1. tetragonal LaPd2As2 [I4/mmm], (001) plane strained biaxially by +2%, remaining dimensions unchanged: DFT (LDA) mean NN distance 2.686 Å, shortest La–neighbor distance in the first coordination shell 3.314 Å, distance from lanthanum to the furthest atom in its first coordination sphere 3.362 Å